Computed values

Formula & System & Functional & Remark & Result \\
\hline
Si(001) surface with a 2×1 surface unit cell and H termination & reaction Si2H6(g) + H* → Si2H5* + H2(g) (exchange with a surface group; the molecule's Si atom gives one of its own H atoms to the leaving group, and takes the surface's) at a surface Ge atom next to Si, 2.36 nm² cell & r2SCAN+rVV10 & not checked against measurements & ΔE_ads before reaction (negative if bound) -0.34 eV; net reaction energy including product desorption, from separated reactants to separated products -0.44 eV; product-complex energy relative to the separated reactants (products adsorbed, not yet desorbed) -0.48 eV; E_des of the gaseous product 0.05 eV \\
Si(100)-(2×1), with one Cl on each dimer atom & etch step (*Ge)2(*SiCl)SiCl + HCl(g) → (*Ge)2SiCl2 + *SiHCl (HCl breaking the Si-Si dimer bond; Ge in place of two of the site's Si neighbours), 1.18 nm² cell & r2SCAN+rVV10 & not checked against measurements & adsorption energy of the reactant in the initial state, negative when bound -0.15 eV; energy change from the separated reactants to the product -0.13 eV \\
H-covered AlN(0001)-2×2 with N adatoms & reaction SiH4(g) + H* → SiH3* + H2(g) (exchange with a surface group; the molecule's H atom bonds to the surface group's H atom, and the rest of the molecule stays on the surface) at a surface N adatom, 1.00 nm² cell & ωB97M-V//r2SCAN+rVV10 & not checked against measurements & ΔE_ads before reaction (negative if bound) -0.30 eV \\
α-cristobalite SiO2(101) with 4.9 single silanols per nm² & etch step (*O)3Si(SH) + HCl(g) → (*O)3SiCl + H2S(g) (HCl replacing SH), 1.63 nm² cell & rev-vdW-DF2//r2SCAN+rVV10 & not checked against measurements & energy of adsorption before reaction (negative = favourable) -0.35 eV; reaction energy ΔEr (free reactants → free products) -0.20 eV; adsorbed product complex energy with respect to the isolated reactants -0.63 eV; desorption energy of the gas-phase product 0.43 eV \\